Simulation summary

Ga5P2As2Sb [I-4m2], (100) surface, 8.0 Å film
functional: PET-OMat-S (machine-learned potential)
surface energy: 0.55 J/m2

CdO [Fm-3m], (110) surface, 11.7 Å film
functional: MACE-MPA-0 (machine-learned potential)
surface energy: 1.09 J/m2
measured: CdO (Fm-3m): mean surface energy = 0.5 J/m² (rough surface enthalpy from heat of dissolution of powder, heat of solution calorimetry)

CaHCl [P63/mmc], (11-20) surface, 5.8 Å film
functional: PET-MAD-S 1.6 (machine-learned potential)
surface energy: 0.67 J/m2

(10$\bar{1}$0) wurtzite aluminum phosphide surface [P6$_3$mc, No. 186], 13.4 Å thin film
functional: PBE+D3
remark: doubtful: it includes the strain energy of another functional's geometry
surface energy: 1.00 J/m2

(11$\bar{2}$0) In$_2$Ga$_3$As$_4$Sb surface [R3m, No. 160], 4.2 Å thin film
functional: DFT-PBEsol
surface energy: 0.46 J/m2

(001) fcc palladium surface, 13.8 Å thin film
functional: DFT-PBE
surface energy: 1.50 J/m2
measured: Pd (fcc, Fm-3m): mean surface energy = 2.1 J/m²

(100) NiPt surface [C2/m, No. 12], 17.4 Å thin film
functional: CHGNet 0.3.0 (machine-learned potential)
surface energy: 1.24 J/m2

(110) CsCl-type rhodium aluminide surface, 6.4 Å thin film
functional: DFT (LDA)
remark: doubtful: it includes the strain energy of another functional's geometry
surface energy: 2.37 J/m2

(110) dinickel silicide surface [Fm$\bar{3}$m, No. 225], 13.2 Å thin film
functional: DFT-r2SCAN
remark: doubtful: it includes the strain energy of another functional's geometry
surface energy: 1.75 J/m2

(010) WMoGeSi$_3$ surface [Amm2, No. 38], 9.1 Å thin film
functional: SevenNet-l3i5 (machine-learned potential)
surface energy: 1.49 J/m2

(110) zinc-blende aluminum nitride surface, 4.6 Å thin film
functional: DFT-PBEsol
surface energy: 2.51 J/m2

(110) lithium nitride hydride surface [I4$_1$/a, No. 88], 8.5 Å thin film
functional: DFT-PBEsol
surface energy: 0.87 J/m2

(0001) Pb$_3$Sn surface [P6$_3$/mmc, No. 194], 8.5 Å thin film
functional: DFT-r2SCAN
remark: doubtful: it includes the strain energy of another functional's geometry
surface energy: 0.43 J/m2

(311) molybdenum surface [Im$\bar{3}$m, No. 229], 6.6 Å thin film
functional: DFT-PBEsol
surface energy: 3.52 J/m2
measured: Mo (bcc, Im-3m): mean surface energy = 2.2 J/m²

(001) iron trigallide surface [P4$_2$/mnm, No. 136], 16.2 Å thin film
functional: DFT (LDA)
remark: doubtful: it includes the strain energy of another functional's geometry
surface energy: 1.99 J/m2

Ta2O5 [Cmmm], (100) surface, 3.9 Å film
functional: MACE-MPA-0 (machine-learned potential)
surface energy: 0.54 J/m2

(100) Sc$_4$InN$_5$ surface [I4/m, No. 87], 3.6 Å thin film
functional: DFT-PBE
surface energy: 1.31 J/m2

(110) B2 cobalt monosilicide surface, 11.7 Å thin film
functional: DFT-PBE
remark: doubtful: it includes the strain energy of another functional's geometry
surface energy: 0.73 J/m2

(11$\bar{2}$0) CoFe surface [R$\bar{3}$m, No. 166], 5.1 Å thin film
functional: MACE-MPA-0 (machine-learned potential)
surface energy: 2.27 J/m2

(11$\bar{2}$0) CuPt-ordered In$_2$AsSb surface, 8.8 Å thin film
functional: vdW-DF-C09
remark: doubtful: it includes the strain energy of another functional's geometry
surface energy: 0.53 J/m2

(11$\bar{2}$0) Y$_2$ScInN$_4$ surface [R$\bar{3}$m, No. 166], 6.7 Å thin film
functional: DFT (LDA)
surface energy: 2.22 J/m2

(11$\bar{2}$0) SrAlGe surface [P$\bar{6}$m2, No. 187], 10.7 Å thin film
functional: DFT-r2SCAN
surface energy: 0.86 J/m2

(010) RuNiGe$_2$ surface [Pmc2$_1$, No. 26], 12.3 Å thin film
functional: DFT-PBEsol
surface energy: 2.75 J/m2

(010) W$_3$Mo surface [Immm, No. 71], 6.7 Å thin film
functional: EAM (force field)
surface energy: 2.46 J/m2